DFT results

| Formula | Case | Theory | Remark | Core-level Ir 4f7/2 binding energy (from the Fermi level, calibrated to one measured line) [eV] | Core-level Ir 4f7/2 binding-energy shift (relative to the substrate's own line) [eV] |
|---|---|---|---|---|---|
| bare Ir(111) | surface Ir atom (bonded to 9 Ir, and to Cl of the adsorbate; 0.1 Å above the adsorbate-free surface's top heavy atom; one of 2 alike) beside intact adsorbed TiCl4, coverage 0.98 per nm² | PBEsol ΔSCF on r2SCAN+rVV10 geometries | its lab check passed, but had no case like this | 60.61 | -0.20 |